Formula, Symmetry, System, Theory, Remark, Result
amorphous SiO2 with 4.1 OH per nm², -, "C atom (in a molecule with no bond to the surface; bonded to 2 H, O and C) of intact adsorbed EtOH, coverage 0.69 per nm²", r2SCAN on r2SCAN+rVV10 geometries, "one small patch, and a learned potential made the glass; the surface is metastable, as it has a lower form", "net Bader charge of the carbon atom in the ground state 0.47 e; final-state Bader charge of C, including the core-hole charge -0.59 e; core-hole-induced increase in the adsorbate's Bader electron count (overestimates CT) 0.07"
the gas-phase dissociative ionization e⁻ + SiI(OMe)3 → SiI(OMe)2⁺ + OCH3 + 2 e⁻, -, -, r2SCAN-D4//ωB97X-D3(BJ), not checked against measurements, thermodynamic threshold energy at 0 K 11.40 eV
4H-silicon carbide, -, "Ni(i) center, 4H polytype, charge +1, spin 1/2, about Cs symmetry, nucleus: Si with 4 C at 1.85 to 2.06 Å and 1 Ni at 2.22 Å, 2.22 Å from the atom with the most spin, mean of 2 alike", HSE06, -, atomic spin population (Voronoi partitioning) 0.000 electrons; Ns↑ − Ns↓ in the atom's PAW sphere -0.002 electrons; integrated p spin density inside the atomic PAW sphere -0.003 electrons; d-projected spin magnetization within the atom's PAW sphere 0.004 electrons
reaction Mo((CH3)3CN)(N(CH3)2)2* → Mo((CH3)3CN)(N(CH3)2)* + N(CH3)2* on Mo(321), -, -, harmonic transition-state theory on optB88-vdW//rev-vdW-DF2, the same calculation in rev-vdW-DF2 missed its lab check on barriers, log10 kf(200 °C) in s⁻¹ 10.0; log10 kf(300 °C) in s⁻¹ 10.5; log10 kf(400 °C) in s⁻¹ 10.9
gaseous SnCl2(OH), -, name: dichloro(hydroxo)tin, B2GP-PLYP-D3(BJ)//ωB97X-D3(BJ), not checked against measurements, vertical IP 9.42 eV; adiabatic ionization energy (AIE) 8.48 eV; vertical electron affinity 3.00 eV; EA_ad 3.85 eV; vertical detachment energy (VDE) of the anion 4.46 eV
Ni in place of one Al atom 4.2 Å below the Al/Ni-terminated NiAl(110) surface, -, -, RPBE on rescaled rev-vdW-DF2 geometries, the same calculation in rev-vdW-DF2 missed its lab check on pure metals, E_f(Ni_Al) referenced to solid Al and FM bulk Ni 1.05 eV
Br in place of one Si atom 4.9 Å below the Ni/Si-terminated NiSi(111) surface, -, axes b < a < c, rev-vdW-DF2, -, height of Br relative to the top atomic plane of the clean surface -4.89 Å; distance of Br from the ideal lattice position 0.10 Å; nearest Br–Ni separation 2.36 Å; nearest Br–Si separation 2.87 Å; Bader charge on Br -0.30 e; maximum atomic displacement d_max in the host 0.24 Å
planar-constrained layered hexagonal phase of AlN with indium occupying entire c-axis columns at a cation fraction of 8.33%, -, "no external stress, supercell composition Al44In4N48", r2SCAN, not checked against measurements, total energy relative to the wurtzite structure 299.1 meV per formula unit
model structure 4 for the SiO2-on-Si(001) system, -, O atom (bonded to 3 Si at 1.71 to 1.81 Å; 1.7 Å from the defect's centre; 2.8 Å into the amorphous SiO2 from the interface) at a Si dangling bond (backed by three O) (charge +1; 3.4 Å into the amorphous SiO2 from the interface) in a stack, r2SCAN ΔSCF on HSE06 geometries, atoms' shifts narrowly missed their lab check; one small model of the interface, O 1s binding energy shift relative to the average inside the defect-free amorphous SiO2 2.52 eV
Rh(211) bearing an EtCp adlayer, -, simulation cell of 1.07 nm² in the surface plane, rev-vdW-DF2, "a forced packing, past saturation", work function of the adsorbate-covered surface at 4.7 per nm² 3.90 eV; average QTAIM (Bader) charge per adsorbate at 4.7 nm⁻² -0.26 e
InGaZnO4 (space group R3m) with 6.25% Zr substitution on the Ga sublattice (7.7×10²⁰ cm⁻³), -, "ordered uncharged dopants in a crystal with separate gallium and zinc layers, r2SCAN-optimized lattice of the undoped material, spin-orbit effects ignored", TASK on r2SCAN geometries, the same calculation in HSE06 missed its lab check, "εF − εv 3.607 eV; optical band gap widening 0.939 eV; m*e,opt 0.407 m_e; bare free-carrier plasmon energy 1.61 eV"
amorphous Si3N4 with 4.3 NH2 and 4.3 NH per nm², -, "reaction NH2* + Hthd → thd* + NH3 (Hthd = 2,2,6,6-tetramethyl-3,5-heptanedione (enol)), 2.33 nm² cell, gas at 10 Pa", transition-state theory on ωB97M-V//r2SCAN+rVV10, r2SCAN+rVV10 missed its lab check on sticking probabilities; a higher saddle may lie on the way; an upper limit; its edge-sharing tetrahedra may be unusually reactive; one patch of a glass that a learned potential made; the slab has a lower form, "activation energy of the reaction from the adsorbed state, from the local Arrhenius slope at 250 °C 1.13 eV; base-10 logarithm of the unimolecular rate constant from the adsorbed state in s⁻¹ at 250 °C 0.8; decadic logarithm of the reaction probability per incident molecule at 250 °C -8.9"
"transfer of one I atom from adsorbed cyclo[CH(SiI2)CHCHCHCH] to the surface, giving cyclo[CH(SiI)CHCHCHCH]*, on the silicon-terminated (110) facet of Mo3Si", -, -, harmonic transition-state theory on rev-vdW-DF2, this method missed its lab check on barriers, log10 kf(200 °C) in s⁻¹ 9.1; log10 kf(300 °C) in s⁻¹ 9.7; log10 kf(400 °C) in s⁻¹ 10.1; log10 of the reverse reaction rate per site in s⁻¹ at unit coverages and 300 °C 11.1
gaseous TaEt, -, -, PBE0-D3(BJ), -, permanent dipole moment 0.48 D; E_HOMO -4.72 eV; calculated H-L gap 2.70 eV; vibrational zero-point energy 161.3 kJ/mol; standard entropy S° at 298 K 328 J/(mol K); harmonic frequency of the strongest IR band 3039 cm⁻¹
titanium nitride, "Fm-3m, cubic", Fe hopping between interstitial positions, r2SCAN, -, net Bader charge of the Fe atom in the transition state 0.15 e; m_Fe at the TS 0.0 μ_B; transition-state relaxation volume 16.4 Å³; closest Fe-N contact in the saddle-point configuration 1.79 Å; closest Fe-Ti contact in the saddle-point configuration 1.83 Å
wurtzite-structured ZnO(10-10) with no adsorbates, -, "reaction HfCl3* → HfCl2* + Cl* (further dissociation; following HfCl4 → HfCl3* + Cl*; the grafted Hf is bonded to three O of the surface), 1.34 nm² slab cell", HSE06-D3(BJ)//r2SCAN+rVV10, not checked against measurements, activation energy 0.05 eV; reverse barrier 0.51 eV
InAl7N8, "Cm, monoclinic", "Nb(In) center, ordered phase of the alloy", DD-RSH-CAM, less sure for a partly filled d or f shell, charge-state transition level (2+/+) referenced to the VBM 3.25 eV; charge-state transition level (2+/+) under the CBM 1.98 eV; charge-state transition level (+/0) referenced to the VBM 4.04 eV; charge-state transition level (+/0) under the CBM 1.19 eV
an isolated pair of neutral He and Te atoms, -, "lowest electronic state found, positive if the Te end is positive", scalar-relativistic r2SCAN, -, dipole moment μ at an interatomic distance of 2.4 Å -0.49 D; dipole moment μ at an interatomic distance of 2.6 Å -0.33 D; dipole moment μ at an interatomic distance of 2.8 Å -0.22 D; dipole moment μ at an interatomic distance of 3 Å -0.14 D
transition state of the gas-phase reaction MoOF4 + Si(NH2)(OSiH3)3 → Mo(OSi(OSiH3)3)(NH2)F4, -, singlet path; second reactant: a molecular model of an amino group on oxide; surface modeled: silicon oxynitride, ωB97X-D3(BJ), -, absolute frequency of the imaginary mode 285 cm⁻¹; q_Hirshfeld (first reactant fragment) -0.01 e
B19 AuCd, Pmma, "r2SCAN structure, axes b < a < c", r2SCAN + Boltzmann transport with a constant relaxation time, this method missed its lab check on Hall coefficients for a constant mean free path; the mean Hall coefficient's sign depends on the scattering that is assumed, "ordinary Hall coefficient for B ∥ a and ωcτ ≪ 1 at 295 K (RH < 0 for electrons) 0.046 ×10⁻¹⁰ m³/C; weak-field ordinary Hall coefficient at 295 K with the magnetic field along the b axis -0.423 ×10⁻¹⁰ m³/C; low-field ordinary Hall coeff. (295 K, B ∥ c, n-type negative) 0.018 ×10⁻¹⁰ m³/C; ordinary RH at 295 K (low-field limit, directional average, negative if electron-like) -0.120 ×10⁻¹⁰ m³/C"
gaseous AlHF2, -, name: difluorohydridoaluminium, r2SCAN-D4//ωB97X-D3(BJ), not checked against measurements, EA_ad 0.66 eV; vertical detachment energy (VDE) of the anion 1.60 eV
bare W(110), -, "reaction Mo(CO)6 → Mo(CO)5* + CO* at a full inhibitor layer of pyridine (bound by pyridine → C5H4N* + ½ H2; 4.7 per nm²), less one molecule per cell,, 1.48 nm² cell", optB88-vdW//r2SCAN+rVV10, "not checked against measurements; other bonds change too; the inhibitors move aside, over an unknown barrier", "reaction energy with the products still adsorbed, referenced to the separated reactants -2.00 eV"
0.25 ML O(hcp)/Ru(0001)-(2×2), -, "C atom (in CH3; bonded to 3 H, and to Ru of the surface; one of 2 alike) of reacted GaMe3 (split into CH3Ga (on Ru) and 2 × CH3 (on Ru)), adsorbate coverage of 0.99 per nm²", PBEsol ΔSCF on r2SCAN+rVV10 geometries, "its lab check passed, but had no case like this; other products may be lower", binding energy Eb of the carbon 1s level with respect to the Fermi energy after calibration to one experimental line 282.58 eV
InGaZnO4 with an amorphous structure, -, "16 O atoms (those within 4 Å of the defect) at an O vacancy holding two H (charge 0; as two H on metals; the missing O was bonded to 1 In and 2 Ga; nearest metals Ga at 2.0 Å, Ga at 2.0 Å, In at 2.4 Å, Zn at 2.9 Å and Zn at 3.0 Å)", r2SCAN, not checked against measurements; a learned potential made the glass, "mean O 1s ΔBE (initial state, same atoms, defective minus defect-free) 0.06 eV"